DFT-PBEsol run on β-Si3N4(0001) with 6.0 NH2 and 6.0 NH per nm², band of the scissor of NH2 bonded to Si (5 modes per cell) at the reacting site before the step Ru(dmbd)(CO)3 → Ru(dmbd)(CO)2* + CO (dmbd = 2,3-dimethylbutadiene), 1.5 nm² cell (remark: not checked against measurements; rough, from few k-points) finished: in-plane IR intensity per cell (x + y) = 43 km/mol
DFT-r2SCAN run on amorphous ternary oxide containing gallium and zinc in a mole ratio of 1 to 1, Zn atom (bonded to 4 O; 3.12 Å from the defect) at interstitial H (charge -1; as a hydroxyl; nearest metals Ga at 2.4 Å, Zn at 2.5 Å, Zn at 2.5 Å, Ga at 2.8 Å and Ga at 3.0 Å) (remark: not checked against measurements; a learned potential made the glass; metals trap two of the electrons; without the cell's charged background, about 0.2 eV higher per unit of positive charge; with the core hole its sign may differ) finished: initial-state Zn 1s core-level binding energy shift relative to the Zn average in the defect-free film = 0.43 eV, change in the atom's initial-state Zn 1s binding energy on introducing the defect = 0.11 eV
PBEsol with a finer k-mesh on r2SCAN+rVV10 geometries run on ZrB2/o-HfO2/ZrB2 stack in short circuit ((001)-oriented Pca2_1 film, B-terminated (0001) electrodes), sharp-interface monodomain model, 8 cation planes, ZrB2 (AlB2 prototype) strained to the film's in-plane cell, cubic fluorite reference for P (remark: the same calculation in HSE06 missed its lab check) finished: Schottky barrier for holes ΦBp (P toward the contact) = 1.37 eV
harmonic transition-state theory on optB88-vdW//rev-vdW-DF2 run on the reaction Rh(CH2CHCH2)(CO)2* → Rh(CO)2* + CH2CHCH2* on Si-terminated MnP-type RhSi(011) (axes b < a < c) precovered with 20.2 Rh per nm², 1.58 nm² cell (remark: the same calculation in rev-vdW-DF2 missed its lab check on clean surfaces' barriers; an adsorbed state may be short-lived; it may split as it lands; the surface itself rearranges; may be too fast, as any rise to the separated fragments isn't counted) finished: 200 °C forward rate constant, log10(k/s⁻¹) = 12.3, 300 °C forward rate constant, log10(k/s⁻¹) = 12.6, 400 °C forward rate constant, log10(k/s⁻¹) = 12.9
RPBE//rev-vdW-DF2 run on step CH3OH* + F* → CH3O* + HF* on Rh(111) with a preadsorbed F coverage of 9.9 nm⁻², A = 1.01 nm² (remark: it binds differently on the clean surface) finished: ETS(covered) − ETS(clean), both relative to the gas phase = 0.82 eV
DFT-r2SCAN run on diffusion of the pair of substitutional Cl and a vacancy on Al sites along the Σ5 (310)[001] symmetric tilt grain boundary in CsCl-type IrAl (remark: not checked against measurements) finished: migration activation energy Ea,m parallel to [001] = 2.12 eV, migration activation energy Ea,m parallel to [1-30] = 5.68 eV, lowest-direction migration energy relative to bulk = -0.35 eV, migration barrier in the easiest direction minus the bulk's, plus the segregation energy = -2.66 eV
rev-vdW-DF2 run on (0001) face of bare rhenium, ordered monolayer of the amine C8H19N (R-NH2 → RNH2*, R = octyl), grafting density 5.08 molecules/nm², 1 per simulation cell (remark: this kind of calculation missed its lab check) finished: height of the monolayer's topmost atom above that of the uncoated surface, excluding hydrogen atoms = 11.3 Å
RPBE//rev-vdW-DF2 run on loss of one H atom from adsorbed CH3CC to the surface, forming CH2CC* and H*, on Al-terminated NiAl(100) (remark: not checked against measurements) finished: ΔE_rxn (species adsorbed separately) = -0.13 eV
DFT-HSE06 run on Pca2_1 Hf0.5Zr0.5O2:(Gd,Si) with 6.25% Gd and 3.12% Si on the cation sublattice and 1.56% charge-compensating V_O on the O sublattice, zero external stress, one Zr15Hf14Gd2SiO63 SQS supercell, one domain, index 1 for the long axis and 3 for the polar axis, pointing along P relative to fluorite (remark: not checked against measurements) finished: stiffness matrix element C44 = 77 GPa, stiffness matrix element C55 = 64 GPa, stiffness matrix element C66 = 103 GPa
r2SCAN with a full core hole run on non-crystalline In–Ga–Zn oxide with [In]:[Ga]:[Zn] = 3:2:1, O atom (neighbours Ga at 1.84 Å (which has 4 O), Ga at 2.08 Å (6 O), In at 2.13 Å (4 O), In at 2.39 Å (6 O)), pristine, quenched model 5, 1 eV broadening, energies calibrated against the measured ZnO peak (remark: such values missed their lab check; a learned potential made the glass) finished: oxygen K-edge photoabsorption onset (defined by σ reaching 0.25 Mb) = 532.24 eV, centroid energy of the O K-edge absorption spectrum between 528 and 548 eV = 538.36 eV, 1st peak energy in O K-XANES (of 3 peaks) = 534.1 eV, energy of the 2nd of 3 peaks in the O K-edge XANES = 536.2 eV, energy of the 3rd of 3 peaks in the O K-edge XAS spectrum = 538.4 eV
r2SCAN on r2SCAN+rVV10 geometries run on clean (001)-oriented monoclinic HfO2 surface, reacted XeF2 (split into Xe (on Hf) and 2 × F (on Hf)), coverage 0.95 × 10¹⁴ cm⁻² (remark: the surface is metastable, as it has a lower form; other products may be lower) finished: vacuum-level shift upon adsorption (vs. the adsorbate-free surface) = 0.23 eV
ωB97M-V/C-PCM//B3LYP-D4 run on Si-Si back-bond oxidation of edge SiHF-Si on an H-saturated Si10 cluster mimicking a (100) silicon face, by H2O2 and NH3 in water, 3 additional explicit water molecules, 1 M preassociated etchant, stepwise oxidation (remark: this method missed its lab check; in ωB97M-V/SMD it lies below a neighboring minimum, so is no barrier from that side) finished: Gibbs energy of activation for TS1 measured from the separated reactants (Si-O formation and H transfer, 25 °C) = 30.4 kJ mol⁻¹
r2SCAN+rVV10 + harmonic transition-state theory on rescaled r2SCAN geometries and vibrations run on trigonal ditungsten carbide (W2C) in P-31m, no. 162, Cl_i migration, slowest direction, parallel to [001] (remark: not checked against measurements; the barrier for three-dimensional diffusion is at rougher settings; most of the impurity would be trapped at vacancies, so a measured diffusivity would be lower; reaching this path from the most stable site may cost more) finished: common logarithm of the diffusion constant in m² s⁻¹ at 100 °C = -35.8, common logarithm of the diffusion constant in m² s⁻¹ at 400 °C = -22.2, common logarithm of the diffusion constant in m² s⁻¹ at 800 °C = -16.0, activation energy for diffusion from the Arrhenius slope at 400 °C = 2.24 eV, log₁₀ of the diffusivity prefactor in m²/s at 400 °C = -5.4
r2SCAN on PBEsol geometries run on cubic molybdenum (Mo) in Im-3m, no. 229, randomly placed Ru atoms on Mo sites, defect-to-lattice-site ratio 12.0:100 finished: Fermi-level DOS per atom = 0.77 states/(eV atom)
transition-state theory on r2SCAN+rVV10 run on hydrogen-covered germanium (001) 2×1 surface, reaction AsH3(g) + H* → AsH2* + H2(g) (exchange with a surface group; the two bonds swap partners) at a surface Ge atom, surface supercell of 2.56 nm² (remark: not checked against measurements) finished: log10 of the gas-surface reaction rate in s⁻¹ per free site at a reactant gas pressure of 1 Torr and 300 °C = -11.5, log10 of the gas-surface reaction rate in s⁻¹ per free site at a reactant gas pressure of 1 Torr and 400 °C = -9.3, log10 of the gas-surface reaction rate in s⁻¹ per free site at a reactant gas pressure of 1 Torr and 500 °C = -7.7, log10[k(300 °C)/s⁻¹], starting from the adsorbed state = -3.4
r2SCAN on HSE06 geometries run on monoclinic zirconia in P21/c, no. 14, Mn_Zr defect, charge -1, spin 2, about C1 symmetry, nucleus: Zr with 7 O at 2.05 to 2.28 Å, 3.13 Å from the atom with the most spin (remark: not checked against measurements) finished: quadrupole interaction constant eQV_zz/h for zirconium-91 = -24.1 MHz